Calculated properties

Hf$_4$S (P2/c) was studied in HSE06, intrinsic part, bands filled at 300 K, where its HSE06 SHC equals -116 ħ/e S/cm and its SHC for spin along the spin-current direction (HSE06) equals 113 ħ/e S/cm. Within HSE06, intrinsic part, bands filled at 300 K, ScTe$_3$ (Cmcm) is found to have a HSE06 SHC of 105 ħ/e S/cm and a SHC for spin along the spin-current direction (HSE06) of 107 ħ/e S/cm. Within HSE06, intrinsic part, bands filled at 300 K, B2 rhodium aluminide (Pm-3m) is found to have a HSE06 SHC of 32 ħ/e S/cm and a SHC for spin along the spin-current direction (HSE06) of 0 ħ/e S/cm. Hf2Zr3N4 (C2/m) was studied in HSE06, intrinsic part, bands filled at 300 K, where its HSE06 SHC equals -366 ħ/e S/cm and its SHC for spin along the spin-current direction (HSE06) equals 191 ħ/e S/cm. Pd5Au3 (Cmmm) was studied in HSE06, intrinsic part, bands filled at 300 K, where its HSE06 SHC equals 595 ħ/e S/cm and its SHC for spin along the spin-current direction (HSE06) equals 146 ħ/e S/cm. Sb$_3$TeSe$_2$ (P-3m1) was studied in HSE06, intrinsic part, bands filled at 300 K, where its HSE06 SHC equals 95 ħ/e S/cm and its SHC for spin along the spin-current direction (HSE06) equals 29 ħ/e S/cm. BiPt$_2$Te$_3$ (P-3m1) was studied in HSE06, intrinsic part, bands filled at 300 K, where its HSE06 SHC equals 214 ħ/e S/cm and its SHC for spin along the spin-current direction (HSE06) equals 61 ħ/e S/cm. V$_2$MoRu (Fm-3m) was studied in HSE06, intrinsic part, bands filled at 300 K, where its HSE06 SHC equals -183 ħ/e S/cm and its SHC for spin along the spin-current direction (HSE06) equals 0 ħ/e S/cm. Within HSE06, intrinsic part, bands filled at 300 K, Ta$_3$AlC (Cmcm) is found to have a HSE06 SHC of -1032 ħ/e S/cm and a SHC for spin along the spin-current direction (HSE06) of 133 ħ/e S/cm. SbTe2 (P-3m1) was studied in HSE06, intrinsic part, bands filled at 300 K, where its HSE06 SHC equals 181 ħ/e S/cm and its SHC for spin along the spin-current direction (HSE06) equals 63 ħ/e S/cm. Within HSE06, intrinsic part, bands filled at 300 K, SrSnP (P4/nmm) is found to have a HSE06 SHC of 33 ħ/e S/cm and a SHC for spin along the spin-current direction (HSE06) of 37 ħ/e S/cm. nevskite (bismuth monoselenide) was studied in HSE06, intrinsic part, bands filled at 300 K, where its HSE06 SHC equals 185 ħ/e S/cm and its SHC for spin along the spin-current direction (HSE06) equals 101 ħ/e S/cm. HgBiAs (R3m) was studied in HSE06, intrinsic part, bands filled at 300 K, where its HSE06 SHC equals 46 ħ/e S/cm and its SHC for spin along the spin-current direction (HSE06) equals 53 ħ/e S/cm. Within HSE06, intrinsic part, bands filled at 300 K, Bi$_3$Te$_2$Se$_2$ (C2/m) is found to have a HSE06 SHC of 84 ħ/e S/cm and a SHC for spin along the spin-current direction (HSE06) of 38 ħ/e S/cm.